Compound & Space group & System & Theory & Remark & Transition level above valence band (-2/-3) [eV] & Transition level below conduction band (-2/-3) [eV] & Transition level above valence band (-3/-4) [eV] & Transition level below conduction band (-3/-4) [eV] \\
\hline
monoclinic HfO2 & P21/c & Si on O's site, on the 4e site with 3 Hf + 1 O neighbours at a mean 2.19 Å & r2SCAN with HSE06 band edges & a charge may not be stable; the host's gap may be too narrow; the carriers probably lie mostly on the host's atoms & 5.32 & 0.36 & 5.46 & 0.22 \\